Computed values

InPt2Li2(0001) surface (space group R-3m, rhombohedral) was studied in PET-MAD, on structures that it relaxed and DFT didn't (remark: on (0001), C next to Pt, O to In and Li), where its dissociation barrier of adsorbed CO2 (MLIP, on MLIP-relaxed structures) equals 1.00 eV, its transition-state energy for CO2 dissociation (MLIP energies and geometries) equals -0.78 eV and its MLIP energy of adjacent coadsorbed CO2 fragments (MLIP-relaxed structures) equals -1.73 eV.